DFT results

crystal  space group  functional  result
Cd3ZnS4  P-43m, no. 215  DFT (PBEsol)  lowest ω_opt(Γ) (< 0 if imaginary) 53.37 cm^-1; average lattice thermal conductivity at 300 K 11.34 W/mK; isotopically pure lattice thermal conductivity κ_pure at 300 K, averaged over x, y and z 11.98 W/mK
Ti2Al  P-62m, no. 189  HSE06 hybrid DFT  lowest ω_opt(Γ) (< 0 if imaginary) 195.8 cm^-1